DFT results

Formula	Space group	System	Theory	Result
Al1 F6 In1	R-3	-	PBE	magnetic moment 0.0 μB/atom
Ag1 I4 In1	C2	-	PBE	calculated band gap 2.2 eV
Bi2 Br1 O4 Y1	P4/mmm	-	r2SCAN+rVV10	shear modulus 45 GPa; Young's modulus 114 GPa
Mn2 Si2 Zr1	I4/mmm	transition: Curie	PBE linear response, mean field	mean-field Curie temperature by linear response 629 K
Ba1 Ca1 Sn1	Pnma	-	r2SCAN+rVV10	formation energy -0.8 eV/atom
Br6 Cs2 Te1	P-3m1	-	r2SCAN+rVV10	density 4.51 g/cm³; energy above competing phases 27 meV/atom; cohesive energy 2.66 eV/atom
LiBrO4	I-4	-	r²SCAN	bulk modulus 9 GPa
O4 Si1 V2	Pmma	-	r2SCAN+U	formation energy -2.5 eV/atom